DFT results

ωB97M-V//ωB97X-D3(BJ) predicts that the Cl⁻ + HfBr3⁺ ion-pair channel of gas-phase HfClBr3 under electron impact (remark: not checked against measurements) has a reaction threshold energy from thermochemistry at 0 K of 9.24 eV.
r²SCAN-D4//ωB97X-D3(BJ) predicts that the F⁻ + CFClBr⁺ ion-pair channel of gas-phase CF2ClBr under electron impact (remark: not checked against measurements) has a reaction threshold energy from thermochemistry at 0 K of 9.56 eV.
CCSD(T)//ωB97X-D3(BJ) gives H⁻ production by DEA to gas-phase HONO with NO2 as the neutral fragment (parent molecule: nitrous acid) (remark: not checked against measurements) a reaction threshold energy from thermochemistry at 0 K of 2.62 eV.
r²SCAN-D4//ωB97X-D3(BJ) predicts that fragmentation of a free BaBr molecule into atomic barium and the Br⁻ anion upon electron capture (remark: not checked against measurements) has a reaction threshold energy from thermochemistry at 0 K of 1.13 eV.
B2GP-PLYP-D3(BJ)//ωB97X-D3(BJ) gives the gas-phase electron-impact dissociative ionization e + AsH(NH2) → As(NH2)⁺ + H + 2e (remark: not checked against measurements) a reaction threshold energy from thermochemistry at 0 K of 10.27 eV.
r²SCAN-D4//ωB97X-D3(BJ) predicts that the gas-phase electron-impact ion-pair formation C5F10O + e⁻ → CF3C(O)C(CF3)2⁺ (weakly bound complex) + F⁻ + e⁻ (parent molecule: perfluoro(3-methyl-2-butanone)) (remark: not checked against measurements) has a reaction threshold energy from thermochemistry at 0 K of 8.76 eV.
B2GP-PLYP-D3(BJ)//ωB97X-D3(BJ) predicts that the gas-phase dissociative ionization e⁻ + AlMe(NH2) → AlMe⁺ + NH2 + 2 e⁻ (remark: not checked against measurements) has a reaction threshold energy from thermochemistry at 0 K of 10.68 eV.
CCSD(T)//ωB97X-D3(BJ) gives F⁻ production by DEA to gas-phase SiFBr2 with SiBr2 as the neutral fragment (remark: not checked against measurements) a reaction threshold energy from thermochemistry at 0 K of 1.29 eV.
r²SCAN-D4//ωB97X-D3(BJ) gives the F⁻ + CBrI⁺ ion-pair channel of gas-phase CFBrI under electron impact (remark: not checked against measurements) a reaction threshold energy from thermochemistry at 0 K of 9.40 eV.
r²SCAN-D4//ωB97X-D3(BJ) gives the gas-phase ion-pair formation e⁻ + CHFI → CHI⁺ + F⁻ + e⁻ (remark: not checked against measurements) a reaction threshold energy from thermochemistry at 0 K of 10.23 eV.
PBE0-D3(BJ)//ωB97X-D3(BJ) predicts that dissociative ionization of gaseous IrCl(CO) to IrCl⁺ + CO + 2e⁻ by electron impact (remark: not checked against measurements) has a reaction threshold energy from thermochemistry at 0 K of 11.80 eV.
ωB97M-V//ωB97X-D3(BJ) gives the F⁻ + SiH2Cl⁺ ion-pair channel of gas-phase SiH2FCl under electron impact (remark: not checked against measurements) a reaction threshold energy from thermochemistry at 0 K of 11.02 eV.
PBE0-D3(BJ)//ωB97X-D3(BJ) predicts that the gas-phase EI fragmentation pathway CF3COOH + e⁻ → CF2C(O)OH + F⁺ + 2e⁻ (parent molecule: trifluoroacetic acid) has a reaction threshold energy from thermochemistry at 0 K of 22.24 eV.
CCSD(T)//ωB97X-D3(BJ) gives the gas-phase ion-pair formation e⁻ + Se(CF3) → Se⁻ + CF3⁺ + e⁻ (remark: not checked against measurements) a reaction threshold energy from thermochemistry at 0 K of 9.66 eV.
PBE0-D3(BJ)//ωB97X-D3(BJ) predicts that the gas-phase dissociative ionization e⁻ + GeMeBr2 → GeMeBr + Br⁺ + 2 e⁻ (remark: not checked against measurements) has a reaction threshold energy from thermochemistry at 0 K of 13.95 eV.
CCSD(T)//ωB97X-D3(BJ) gives the gas-phase dissociative ionization e⁻ + TeH(tBu) → Te(tBu)⁺ + H + 2 e⁻ (remark: not checked against measurements) a reaction threshold energy from thermochemistry at 0 K of 10.70 eV.
ωB97M-V//ωB97X-D3(BJ) gives the gas-phase dissociative electron attachment e⁻ + CCl3O → CCl3 + O⁻ (parent molecule: trichloromethoxy radical) (remark: not checked against measurements) a reaction threshold energy from thermochemistry at 0 K of 2.23 eV.
r²SCAN-D4//ωB97X-D3(BJ) predicts that the gas-phase dissociative electron attachment e⁻ + Rh(OH)3 → Rh(OH)2⁻ + OH (remark: not checked against measurements) has a reaction threshold energy from thermochemistry at 0 K of 1.13 eV.
B2GP-PLYP-D3(BJ)//ωB97X-D3(BJ) predicts that dissociative electron attachment to gas-phase Au(NH3) giving Au⁻ + NH3 (remark: not checked against measurements) has a reaction threshold energy from thermochemistry at 0 K of -1.62 eV.
r²SCAN-D4//ωB97X-D3(BJ) gives the gas-phase ion-pair formation e⁻ + YMe2 → YMe⁺ + CH3⁻ + e⁻ (remark: not checked against measurements) a reaction threshold energy from thermochemistry at 0 K of 8.56 eV.
B2GP-PLYP-D3(BJ)//ωB97X-D3(BJ) gives the gas-phase dissociative ionization e⁻ + Ta(NtBu)(OH) → Ta(NtBu) + OH⁺ + 2 e⁻ (remark: not checked against measurements) a reaction threshold energy from thermochemistry at 0 K of 18.00 eV.
B2GP-PLYP-D3(BJ)//ωB97X-D3(BJ) predicts that the gas-phase electron-impact dissociative ionization e + TaH2Cl → TaHCl⁺ + H + 2e (remark: not checked against measurements) has a reaction threshold energy from thermochemistry at 0 K of 10.59 eV.
CCSD(T)//ωB97X-D3(BJ) predicts that SiHClI⁻ formation by electron attachment to gas-phase SiHClI2 with loss of a neutral iodine atom (remark: not checked against measurements) has a reaction threshold energy from thermochemistry at 0 K of 0.40 eV.
r²SCAN-D4//ωB97X-D3(BJ) gives CFCl⁻ formation by electron attachment to gas-phase CF2Cl with loss of a neutral fluorine atom (remark: not checked against measurements) a reaction threshold energy from thermochemistry at 0 K of 3.00 eV.